{"compound": "Sc3CuO", "space_group": "Cmcm", "system": "(130) slab", "method": "r²SCAN", "surface formation energy [J/m²]": 1.3}